Simulation summary

(H3O)SbF6 (I213) was studied in r2SCAN + SOC, where its r2SCAN gap with the coupling equals 5.96 eV.